{"formula": "YNiGe2", "sg": "R-3m, #166", "xc": "PET-OMat-S (machine-learned potential)", "bulk modulus B [GPa]": 98}
{"formula": "BaSr2Cu3O6", "sg": "C2/m, #12", "xc": "DFT (PBEsol)", "bulk modulus B [GPa]": 118}
{"formula": "Mg2TaIn", "sg": "P4/mmm", "xc": "hybrid DFT (HSE06)", "bulk modulus B [GPa]": 88}
{"formula": "YAgSe2", "sg": "P-3m1", "xc": "DFT (PBEsol)", "bulk modulus B [GPa]": 68}
{"formula": "Ti2TaAl5", "sg": "Pmmm, #47", "xc": "PET-OMAD-S (machine-learned potential)", "bulk modulus B [GPa]": 118}
{"formula": "Al2NP", "sg": "P-4m2, #115", "xc": "PBEsol+D4", "bulk modulus B [GPa]": 131}
{"formula": "FrKCl2", "sg": "R-3m", "xc": "DFT (PBEsol)", "bulk modulus B [GPa]": 16}
{"formula": "TaNbS2", "sg": "P-31m, #162", "xc": "hybrid DFT (HSE06)", "bulk modulus B [GPa]": 210}
{"formula": "NbTiSi4", "sg": "Amm2, #38", "xc": "DFT (PBEsol)", "bulk modulus B [GPa]": 154}
{"formula": "In2Al4Se5S", "sg": "Cm, #8", "xc": "PET-OMat-S+D3(BJ) (machine-learned potential)", "bulk modulus B [GPa]": 24}
{"formula": "TaW2MoP4", "sg": "P-6m2", "xc": "DFT (PBEsol)", "bulk modulus B [GPa]": 241}
{"formula": "BeCd2Se3", "sg": "P3m1, #156", "xc": "DFT (PBEsol)", "bulk modulus B [GPa]": 56}
{"formula": "Ca6NiPd2In3", "sg": "Cmmm, #65", "xc": "PET-OMat-S (machine-learned potential)", "remark": "doubtful: it relaxed to a cell whose proportions differ from the given one's by over 8%", "bulk modulus B [GPa]": 41}
{"formula": "HfZr3N4Se2", "sg": "Cm, #8", "xc": "PET-OMat-S (machine-learned potential)", "bulk modulus B [GPa]": 143}
{"formula": "Mg3Sc4Ta", "sg": "P4/mmm, #123", "xc": "DFT (PBEsol)", "bulk modulus B [GPa]": 59}
{"formula": "HgZn5S5Se", "sg": "P3m1, #156", "xc": "Stillinger-Weber (force field)", "bulk modulus B [GPa]": 82}
{"formula": "AgZr2Al", "sg": "P4/mmm, #123", "xc": "PET-OMAD-S (machine-learned potential)", "bulk modulus B [GPa]": 101}
{"formula": "GaAlBP3", "sg": "Imm2, #44", "xc": "DFT (PBEsol)", "bulk modulus B [GPa]": 104}
{"formula": "Tl4O4Cl2IBr", "sg": "Fmm2, #42", "xc": "SevenNet-0+D3(BJ) (machine-learned potential)", "bulk modulus B [GPa]": 27}
{"formula": "Ba2IrZnN", "sg": "P4/mmm, #123", "xc": "MACE-MPA-0 (machine-learned potential)", "bulk modulus B [GPa]": 41}
{"formula": "Mg2Cd4ZnS7", "sg": "R3m, #160", "xc": "PET-MAD-S 1.6+D3(BJ) (machine-learned potential)", "bulk modulus B [GPa]": 63}
{"formula": "Mn2Sn", "sg": "I4/mmm", "xc": "DFT (PBEsol)", "bulk modulus B [GPa]": 133}
{"formula": "AgSbS", "sg": "Pnma, #62", "xc": "PET-OMat-S (machine-learned potential)", "bulk modulus B [GPa]": 39}
{"formula": "Pb3GeS3Se", "sg": "Pmmm, #47", "xc": "DFT (PBEsol)", "bulk modulus B [GPa]": 60}